{"compound": "ordered Mo3Si0.5Ge0.5", "space_group": "Pm-3", "method": "PBEsol", "bulk modulus K [GPa]": 263}
{"compound": "AlCuTi", "space_group": "I4mm", "method": "PBEsol", "bulk modulus K [GPa]": 133}
{"compound": "zinc-blende CdSe", "space_group": "F-43m", "system": "-1% biaxial strain in the (001) plane", "method": "PBEsol", "bulk modulus K [GPa]": 53, "measured": "unstrained CdSe (P63mc): bulk modulus = 53 GPa"}
{"compound": "ordered YSe0.75S0.25", "space_group": "Pm-3m", "method": "PET-OMAD-S (machine-learned potential)", "bulk modulus K [GPa]": 83}